reaction Si3H8* → SiH3SiH2* + SiH3* on Si-terminated tetragonal MoSi2(112) precovered with 12.1 O per nm², 1.24 nm² cell by r2SCAN+rVV10//rev-vdW-DF2 (remark: the same calculation in rev-vdW-DF2 missed its lab check on clean surfaces' barriers; the surface itself rearranges; the layer has a lower arrangement that the search missed; may include a further rebuilding of the surface; a lower path, on which other bonds change too, may exist; only an estimate, as no saddle converged) → reaction barrier measured from the adsorbed reactant 1.34 eV, reverse reaction barrier with respect to separately adsorbed products 1.42 eV
AlH(CH3)Cl* → Al(CH3)Cl* + H* on the Al-terminated θ-CuAl2(001) surface by optB88-vdW//rev-vdW-DF2 (remark: the same calculation in rev-vdW-DF2 missed its lab check) → reaction barrier measured from the adsorbed reactant 0.51 eV, ETS relative to the gas-phase reactant -1.27 eV
the reaction Ru(acac)(CO)2* → Ru(acac)(CO)* + CO* on Ru/Si-terminated CsCl-type RuSi(110), acac: acetylacetonate by optB88-vdW//rev-vdW-DF2 (remark: the same calculation in rev-vdW-DF2 missed its lab check) → reaction barrier measured from the adsorbed reactant 0.47 eV
PFO* dissociation to PO* + F* at the (0001) surface of ruthenium by rev-vdW-DF2 (remark: this method missed its lab check) → reaction barrier measured from the adsorbed reactant 0.86 eV
reaction Ti(C6H6)* → Ti* + C6H6* on Al-terminated Al3Ti(110) by r2SCAN+rVV10//rev-vdW-DF2 (remark: the same calculation in rev-vdW-DF2 missed its lab check; the saddle has no imaginary mode on a rigid slab) → reaction barrier measured from the adsorbed reactant 2.24 eV
breakup of surface-bound SiFN(CH3)2 into surface-bound SiN(CH3)2 and F fragments on (021)-oriented, Si-terminated C49 TiSi2 (crystal axes chosen so that a < c < b) by RPBE//rev-vdW-DF2 → reaction barrier measured from the adsorbed reactant 0.67 eV
reaction AlCpCl2* → AlCl2* + (Cp)* on Al/Co-terminated CoAl(110) by rev-vdW-DF2 (remark: this method missed its lab check) → reaction barrier measured from the adsorbed reactant 0.64 eV, ETS relative to the gas-phase reactant -2.57 eV
the reaction cyclo[C(CH2CH3)CH2CH2CHCH]* → EtCpH* + H* on Al-terminated RuAl(100), EtCpH: 1-ethylcyclopentadiene by r2SCAN+rVV10//rev-vdW-DF2 (remark: the same calculation in rev-vdW-DF2 missed its lab check) → reaction barrier measured from the adsorbed reactant 1.25 eV
the reaction NH2NH* → NHNH* + H* on Ir(111) precovered with 13.6 F per nm², 1.03 nm² cell by optB88-vdW//rev-vdW-DF2 (remark: the same calculation in rev-vdW-DF2 missed its lab check on clean surfaces' barriers; the barrier may be too high, as the path starts above the reactants' lowest state) → reaction barrier measured from the adsorbed reactant 1.29 eV, reverse reaction barrier with respect to separately adsorbed products 0.92 eV, ETS(covered) − ETS(clean), both relative to the gas phase -1.20 eV
decomposition of adsorbed Al(N(CH3)2)F to surface-bound Al(N(CH3)2) and an adsorbed fluorine atom on the Al/Rh-terminated (110) surface of RhAl by r2SCAN+rVV10//rev-vdW-DF2 (remark: the same calculation in rev-vdW-DF2 missed its lab check) → reaction barrier measured from the adsorbed reactant 1.23 eV
CHOH* → HCO* + H* on the Si-terminated NbSi2(10-12) surface by r2SCAN+rVV10//rev-vdW-DF2 (remark: the same calculation in rev-vdW-DF2 missed its lab check; the surface itself rearranges) → reaction barrier measured from the adsorbed reactant 0.56 eV
dissociation of SiIOCH(CH2N(CH3)2)(CH3)* into dmap* and SiI* on the Ni-terminated δ-Ni2Si(100) surface (axes b < a < c), dmap: 1-dimethylamino-2-propoxide by rev-vdW-DF2 (remark: this method missed its lab check; further bonds break past the saddle) → reaction barrier measured from the adsorbed reactant 0.99 eV
the reaction MoOF3* → MoOF2* + F* on Mo(110) by r2SCAN+rVV10//rev-vdW-DF2 (remark: the same calculation in rev-vdW-DF2 missed its lab check) → reaction barrier measured from the adsorbed reactant 0.38 eV
BH3* dissociation to BH2* + H* on Cl/Rh(111) with 4.0 Cl atoms/nm², 1.01 nm² cell by optB88-vdW//rev-vdW-DF2 (remark: the same calculation in rev-vdW-DF2 missed its lab check on clean surfaces' barriers) → reaction barrier measured from the adsorbed reactant 0.12 eV, reverse reaction barrier with respect to separately adsorbed products 0.11 eV, ETS(covered) − ETS(clean), both relative to the gas phase 0.33 eV
surface reaction CHNH2_ads → CNH2_ads + H_ads on NiAl(110), Al/Ni termination by RPBE//rev-vdW-DF2 → reaction barrier measured from the adsorbed reactant 0.81 eV
surface reaction CHNH2_ads → CHNH_ads + H_ads on CoSi(100), Co/Si termination by RPBE//rev-vdW-DF2 → reaction barrier measured from the adsorbed reactant 1.16 eV
N(CH3)3* dissociation to CH3N(CH2)CH3* + H* at the (111) surface of platinum by r2SCAN+rVV10//rev-vdW-DF2 (remark: the same calculation in rev-vdW-DF2 missed its lab check) → reaction barrier measured from the adsorbed reactant 0.88 eV, ETS relative to the gas-phase reactant -0.83 eV
BOC(CH3)(CHC(CH3)(O))_ad → acac_ad + B_ad on nickel (111), acac: acetylacetonate by rev-vdW-DF2 (remark: this method missed its lab check) → reaction barrier measured from the adsorbed reactant 1.78 eV
TaN(10-11) surface reaction Ta(NH2)I3* → Ta(NH2)I2* + I* (ε phase, N-terminated slab) by RPBE//rev-vdW-DF2 (remark: further bonds break past the saddle) → reaction barrier measured from the adsorbed reactant 0.00 eV
SiF2CH3* → SiFCH3* + F* on the Si-terminated CoSi2(111) surface by rev-vdW-DF2 (remark: this method missed its lab check) → reaction barrier measured from the adsorbed reactant 0.46 eV
the reaction W((CH3)3CN)2(N(CH3)2)2* → W((CH3)3CN)2(CH3NCH2)(N(CH3)2)* + H* on Si-terminated tetragonal WSi2(112) by RPBE//rev-vdW-DF2 → reaction barrier measured from the adsorbed reactant 1.91 eV, ETS relative to the gas-phase reactant 1.83 eV
transfer of one hydrogen atom from adsorbed MoO(NH3)Cl4 to the Mo/N-terminated β-Mo2N(001) surface to leave adsorbed MoO(NH2)Cl4 by optB88-vdW//rev-vdW-DF2 (remark: the same calculation in rev-vdW-DF2 missed its lab check; a much lower path may exist) → reaction barrier measured from the adsorbed reactant 2.23 eV
Ta(CH3C(CH2)CH3)F4* → TaF4* + CH3C(CH2)CH3* on the Al-terminated Al3Ta(110) surface by optB88-vdW//rev-vdW-DF2 (remark: the same calculation in rev-vdW-DF2 missed its lab check; the barrier may be too low, as DFT didn't follow the whole path) → reaction barrier measured from the adsorbed reactant 0.82 eV
the reaction Al(N(CH3)2)2Br* → Al(N(CH3)2)Br* + N(CH3)2* on Al-terminated γ-TiAl(110) by optB88-vdW//rev-vdW-DF2 (remark: the same calculation in rev-vdW-DF2 missed its lab check) → reaction barrier measured from the adsorbed reactant 0.81 eV, ETS relative to the gas-phase reactant -2.09 eV